Simulation summary

phonons alone in PBEsol, at 300 K gives ThCr2Si2-type LaCo2Si2 (space group I4/mmm) an electron MFP at room temperature of 8.0 nm.